Computed values

We ran r2SCAN on the Te(3d) photoemission peak of Ca4AsNTe (Cmcm, No. 63) (reference: NiTe2, in space group 164) and found that its electron binding energy with the valence band edge Ev taken as zero is 573.01 eV, its core-level shift (CLS) is 0.39 eV, its ΔBE (initial-state contribution) is -0.89 eV and its screening contribution to ΔEB is 1.28 eV. When the As 3d5/2 core level of chalcopyrite CdGeAs2 (I-42d) is calculated with HSE06, the electron binding energy with the valence band edge Ev taken as zero is 40.20 eV. We ran r2SCAN on the As 3d core level of Ga8SbAs7 (F-43m) (reference: arsenic, in space group 166) and found that its electron binding energy with the valence band edge Ev taken as zero is 40.62 eV, its core-level shift (CLS) is -1.08 eV, its ΔBE (initial-state contribution) is -1.33 eV and its screening contribution to ΔEB is 0.25 eV. We ran r2SCAN on the Ga 2p core level of chalcopyrite CuGaTe2 (I-42d) (reference: gallium, in space group 64) and found that its electron binding energy with the valence band edge Ev taken as zero is 1117.38 eV, its core-level shift (CLS) is 0.98 eV, its ΔBE (initial-state contribution) is 0.47 eV and its screening contribution to ΔEB is 0.51 eV.